Computed values

Zn2SnO4 (P4122), interstitial Ar | DD-RSH-CAM (remark: the guest may have taken a host atom's site; this charge state isn't settled) | nearest-neighbour distance dNN of Ar (neighbour: Zn), charge +3: 2.59 Å